Calculated properties

| Crystal | System | Theory | Remark | avg. bond length (stretching bonds) [Å] |
|---|---|---|---|---|
| chlorine-covered 2×1 silicon (001) surface | band of the symmetric Si-Cl stretch of Cl bonded to Si (mixed with the Ge-Si stretch of Si bonded to three Cl and Ge; skeletal bend at Si bonded to three Cl and Ge; one mode per cell) at the reacting site after the step SiCl2(g) + Cl* → SiCl3* (at a surface Ge atom next to Si), cell area 2.4 nm² | rev-vdW-DF2 | the product may have lower forms | 2.053 |